First-principles data

MgZn3STe3 (Pm, monoclinic) / PBEsol / mean distance from Zn to its 4 nearest neighbours: 2.572 Å
WMoSSe3 (Pmc21, orthorhombic) / rVV10 / volume: 20.7 Å³/atom
Ba2CdBi2 (Cmc21, orthorhombic), neutral Ba-site vacancy (7-fold site), 30-atom cell, μ_i = μ_i(pure element) / r2SCAN / formation energy: 4.04 eV
Mg2Y3Sc(101) slab (P4/mmm, tetragonal), film 7.0 angstroms in thickness / LDA / density of states within about 0.2 eV of the Fermi level: 1.556 states/eV per atom